Simulation summary

crystal; system; functional; remark; core-level Al 2p3/2 binding-energy shift (relative to the substrate's own line) [eV]
bare α-Al2O3(0001); "surface Al atom (bonded to 3 O, and to C of the adsorbate; 0.3 Å above the adsorbate-free surface's top heavy atom) beside reacted AlMe2(OiPr) (split into C4H10AlO (on Al and O) and CH3 (on Al)), coverage 0.73 per nm²"; HSE06 ΔSCF on r2SCAN+rVV10 geometries; "its lab check passed, but had no case like this; other products may be lower"; 0.65